First-principles data

Crystal & Symmetry & System & Functional & Remark & Result & experimental value \\
\hline
ordered Ba$_{0.5}$Sr$_{0.5}$Hf$_{0.5}$Zr$_{0.5}$O$_{3}$(1 0 0) & I-4 & 5.9 Å slab & revTPSS & doubtful: it includes the strain energy of another functional's geometry & surface energy 1.04 J/m2 & - \\
Si$_{5}$C(1 0 0) & I-4m2 & film thickness: 5.4 Å, termination: H & r2SCAN+rVV10 & - & surface energy relative to the bulk and H2 molecules -0.159 J/m² & - \\
columbite TiO$_{2}$(0 1 0) & - & 11.2 Å slab & HSE06 hybrid DFT & - & ionization energy 8.10 eV & TiO2 (phase not stated): ionisation energy 7.3 eV \\
Au & Fm-3m & (001) surface, 10.3 Å film & EAM (force field) & - & surface energy 0.62 J/m2 & Au (fcc, Fm-3m): mean surface energy 1.4 J/m² (solid surface tension) \\